Simulation summary

Crystal; Case; Method; Remark; Result
a-InGaZnO (In:Ga:Zn = 3:2:1); "O atom (bonded to 1 In and 2 Ga; 2.57 Å from the defect) at an O vacancy holding two H (charge 0; as two H on metals; the missing O was bonded to 3 In and 1 Ga; nearest metals In at 2.1 Å, Ga at 2.2 Å, In at 2.4 Å, In at 2.4 Å and Ga at 3.7 Å)"; LAK on r2SCAN geometries; "such values missed their lab check; a learned potential made the glass"; ¹⁷O C_Q 4.86 MHz
non-crystalline In-Zn oxide of metal composition In:Zn = 2:1; "O atom (bonded to 3 In; 2.76 Å from the defect) at interstitial H (charge -1; as H on metal; nearest metals Zn at 1.7 Å, In at 2.1 Å, In at 3.0 Å, Zn at 3.3 Å and In at 3.9 Å)"; HSE06 on r2SCAN geometries; "such values missed their lab check; a learned potential made the glass; usually not the lowest form at this charge"; ¹⁷O C_Q 5.40 MHz
amorphous Ga-Zn oxide (Ga:Zn = 5:1); "O atom (neighbours Ga at 1.77 Å (which has 4 O), Ga at 1.78 Å (4 O); 2.84 Å from the defect) at an O vacancy (charge +2; the missing O was bonded to 3 Ga; nearest metals Ga at 2.2 Å, Ga at 2.4 Å, Ga at 2.5 Å, Ga at 2.5 Å and Ga at 2.8 Å)"; LAK on r2SCAN geometries; "such values missed their lab check; a learned potential made the glass; includes a lasting rearrangement of the glass; the sign means little, as η is near 1"; "¹⁷O C_Q 4.29 MHz; quadrupolar asymmetry parameter ηQ 0.95"
a-InGaZnO (In:Ga:Zn = 2:1:3); O atom (bonded to 4 Zn at 1.92 to 2.05 Å), defect-free, quenched sample 6; HSE06 on r2SCAN geometries; "such values missed their lab check; a learned potential made the glass"; ¹⁷O C_Q 2.63 MHz
a-InGaZnO (In:Ga:Zn = 2:1:1); O atom (bonded to 2 In, 1 Ga and 1 Zn at 1.87 to 2.36 Å), defect-free, quenched sample 8; r2SCAN; "such values missed their lab check; a learned potential made the glass"; "¹⁷O C_Q -2.40 MHz; quadrupolar asymmetry parameter ηQ 0.55"
a-InGaZnO (In:Ga:Zn = 1:3:6); O atom (bonded to 2 In and 1 Ga at 1.81 to 2.14 Å), defect-free, quenched sample 8; r2SCAN; "such values missed their lab check; a learned potential made the glass"; "¹⁷O C_Q 3.93 MHz; quadrupolar asymmetry parameter ηQ 0.29"
a-InGaZnO (In:Ga:Zn = 2:3:1); "O atom (bonded to 1 In and 2 Ga; 2.79 Å from the defect) at an O vacancy holding one H (charge -1; as H on metal; the missing O was bonded to 1 In, 1 Ga and 1 Zn; nearest metals In at 1.8 Å, Zn at 2.1 Å, Ga at 2.3 Å, In at 3.2 Å and In at 3.3 Å)"; r2SCAN; "such values missed their lab check; a learned potential made the glass; it may ionize in a larger cell; metals trap two of the electrons, and in HSE06 such forms are almost never as stable as charge +1; includes a lasting rearrangement of the glass"; "¹⁷O C_Q 5.48 MHz; quadrupolar asymmetry parameter ηQ 0.19"
amorphous Ga-Zn oxide (Ga:Zn = 2:1); "O atom (bonded to 2 Ga and 1 Zn; 2.60 Å from the defect) at interstitial H (charge -1; as H on metal; nearest metals Ga at 1.6 Å, Zn at 2.1 Å, Zn at 2.8 Å, Ga at 2.9 Å and Zn at 3.5 Å)"; LAK on r2SCAN geometries; "such values missed their lab check; a learned potential made the glass; usually not the lowest form at this charge; includes a lasting rearrangement of the glass"; ¹⁷O C_Q 4.05 MHz
amorphous In-Ga-Zn oxide (In:Ga:Zn = 1:4:1); "O atom (of a hydroxyl; neighbours Ga at 1.91 Å (which has 4 O), Zn at 2.19 Å (4 O), In at 2.37 Å (6 O); H at 0.989 Å; 0.99 Å from the defect) at interstitial H (charge +1; as a hydroxyl; nearest metals Ga at 2.3 Å, Zn at 2.3 Å, Ga at 2.4 Å, Ga at 2.5 Å and In at 2.8 Å)"; LAK on r2SCAN geometries; "such values missed their lab check; a learned potential made the glass"; "¹⁷O C_Q -4.94 MHz; quadrupolar asymmetry parameter ηQ 0.50"
non-crystalline In-Ga oxide of metal composition In:Ga = 1:5; "O atom (bonded to 1 In and 2 Ga; 1.75 Å from the defect) at an O vacancy (charge +2; the missing O was bonded to 3 Ga; nearest metals Ga at 1.6 Å, Ga at 2.4 Å, Ga at 3.1 Å, In at 3.3 Å and Ga at 3.6 Å)"; r2SCAN; "such values missed their lab check; a learned potential made the glass; includes a lasting rearrangement of the glass"; "¹⁷O C_Q 5.34 MHz; quadrupolar asymmetry parameter ηQ 0.60"
InGaZnO4 (amorphous, quench rate = 270 K/ps); "O atom (bonded to 3 In and 1 Ga; 3.91 Å from the defect) at an O vacancy with one H 2.7 Å away (charge -1; as H on metal; the missing O was bonded to 1 In, 1 Ga and 1 Zn; the metals nearest to the vacant site are In at 1.3 Å, Ga at 1.6 Å, Zn at 2.7 Å, In at 3.1 Å and Ga at 3.4 Å)"; LAK on r2SCAN geometries; "such values missed their lab check; a learned potential made the glass; metals trap two of the electrons, and in HSE06 such forms are almost never as stable as charge +1"; ¹⁷O C_Q -1.40 MHz
non-crystalline Ga-Zn oxide of metal composition Ga:Zn = 1:1; "O atom (bonded to 1 Ga and 3 Zn; 3.20 Å from the defect) at an O vacancy holding one H (charge +1; as H on metal; the missing O was bonded to 2 Ga and 1 Zn; nearest metals Ga at 1.8 Å, Zn at 2.0 Å, Ga at 3.1 Å, Ga at 3.5 Å and Zn at 3.6 Å)"; HSE06 on r2SCAN geometries; "such values missed their lab check; a learned potential made the glass; the sign means little, as η is near 1"; ¹⁷O C_Q 3.90 MHz